Computed values

According to r2SCAN, PdF2-type magnesium fluoride has a max. principal κL (300 K, BTE, r2SCAN) of 9.76 W/m·K and an increase in κL from natural abundance to isotopically pure at 300 K in r2SCAN of 1.0 %.
According to r2SCAN, zinc tin nitride (Pmc21, orthorhombic) has a max. principal κL (300 K, BTE, r2SCAN) of 61.94 W/m·K and an increase in κL from natural abundance to isotopically pure at 300 K in r2SCAN of 17.7 %.
According to r2SCAN, the zinc beryllium sulfide ZnBeS2 (P-4m2, tetragonal) (temperature: 300) has a max. principal κL (300 K, BTE, r2SCAN) of 31.12 W/m·K, a direction-averaged phonon thermal conductivity of the isotopically pure crystal at 300 K from the Boltzmann transport equation with r2SCAN of 30.31 W/m·K, a 4ph scattering rate Γ_4ph normalised by the total rate for heat-carrying modes at 300 K (BTE with r2SCAN force constants) of 7.0 %, a phonon mean free path at which the normalized cumulative κL reaches 0.5 (BTE with r2SCAN, T = 300 K) of 138.2 nm, a r2SCAN-BTE κl ∥ a at 300 K of 31.12 W/m·K and a r2SCAN lattice thermal conductivity κL in the b direction at 300 K from the phonon Boltzmann equation of 31.12 W/m·K.
At the r2SCAN level, intermetallic Cs2ZnPb (Cmcm, orthorhombic) (temperature: 300) shows a max. principal κL (300 K, BTE, r2SCAN) of 0.39 W/m·K, a direction-averaged phonon thermal conductivity of the isotopically pure crystal at 300 K from the Boltzmann transport equation with r2SCAN of 0.36 W/m·K, a 4ph scattering rate Γ_4ph normalised by the total rate for heat-carrying modes at 300 K (BTE with r2SCAN force constants) of 17.0 %, a phonon mean free path at which the normalized cumulative κL reaches 0.5 (BTE with r2SCAN, T = 300 K) of 6.5 nm, a r2SCAN-BTE κl ∥ a at 300 K of 0.37 W/m·K and a r2SCAN lattice thermal conductivity κL in the b direction at 300 K from the phonon Boltzmann equation of 0.31 W/m·K.
According to r2SCAN, Y5TaMo2O16 (P2/c) (temperature: 300) has a max. principal κL (300 K, BTE, r2SCAN) of 2.92 W/m·K, a direction-averaged phonon thermal conductivity of the isotopically pure crystal at 300 K from the Boltzmann transport equation with r2SCAN of 2.21 W/m·K, a 4ph scattering rate Γ_4ph normalised by the total rate for heat-carrying modes at 300 K (BTE with r2SCAN force constants) of 7.0 %, a phonon mean free path at which the normalized cumulative κL reaches 0.5 (BTE with r2SCAN, T = 300 K) of 12.5 nm, a r2SCAN-BTE κl ∥ a at 300 K of 2.21 W/m·K and a r2SCAN lattice thermal conductivity κL in the b direction at 300 K from the phonon Boltzmann equation of 1.72 W/m·K.
According to r²SCAN+rVV10, CsTlSn2S3 (C2) (temperature: 300) has a max. principal κL (300 K, BTE, r2SCAN) of 0.61 W/m·K, a direction-averaged phonon thermal conductivity of the isotopically pure crystal at 300 K from the Boltzmann transport equation with r2SCAN of 0.45 W/m·K, a 4ph scattering rate Γ_4ph normalised by the total rate for heat-carrying modes at 300 K (BTE with r2SCAN force constants) of 19.1 %, a phonon mean free path at which the normalized cumulative κL reaches 0.5 (BTE with r2SCAN, T = 300 K) of 10.6 nm, a r2SCAN-BTE κl ∥ a at 300 K of 0.43 W/m·K and a r2SCAN lattice thermal conductivity κL in the b direction at 300 K from the phonon Boltzmann equation of 0.32 W/m·K.
According to r²SCAN+rVV10, 4H-aluminum nitride has a max. principal κL (300 K, BTE, r2SCAN) of 263.35 W/m·K.
According to r2SCAN, Bi3Cu9Cd3SnS13 (R3, rhombohedral) (temperature: 300) has a max. principal κL (300 K, BTE, r2SCAN) of 0.83 W/m·K, a direction-averaged phonon thermal conductivity of the isotopically pure crystal at 300 K from the Boltzmann transport equation with r2SCAN of 0.79 W/m·K, a 4ph scattering rate Γ_4ph normalised by the total rate for heat-carrying modes at 300 K (BTE with r2SCAN force constants) of 14.6 %, a phonon mean free path at which the normalized cumulative κL reaches 0.5 (BTE with r2SCAN, T = 300 K) of 35.5 nm, a r2SCAN-BTE κl ∥ a at 300 K of 0.78 W/m·K and a r2SCAN lattice thermal conductivity κL in the b direction at 300 K from the phonon Boltzmann equation of 0.78 W/m·K.